Crystal & Space group & Functional & Energy of formation [eV/atom] \\
\hline
Hf$_9$Os$_4$Si & P6$_3$/mmc & r2SCAN meta-GGA & -0.46 \\